an isolated pair of neutral Cu and Ba atoms, lowest electronic state found, relative to the separate atoms | scalar-relativistic r2SCAN (remark: not checked against measurements) | interatomic potential at 2.2 Å -0.921 eV | interatomic potential at 2.4 Å -1.662 eV
single gas-phase pair of neutral Ne and Cd atoms, lowest electronic state found, relative to the separated-atom limit | scalar-relativistic PBE0 (remark: not checked against measurements) | interatomic potential at 0.2 Å 8860.3 eV | interatomic potential at 0.25 Å 5450.0 eV | interatomic potential at 0.3 Å 3571.8 eV | interatomic potential at 0.35 Å 2477.8 eV | interatomic potential at 0.4 Å 1786.1 eV | interatomic potential at 0.45 Å 1300.6 eV